Computed values

When MnCoZn2 in P4mm is calculated with DFT (PBEsol), the near-EF spin polarization is -12.61 %.
We ran PBEsol+DMFT on BaNb4O6 in Cmmm and found that its largest persistent d-electron local moment in the paramagnet is 0.133 μB and its maximum short-time (τ = 0) d-shell moment is 1.545 μB.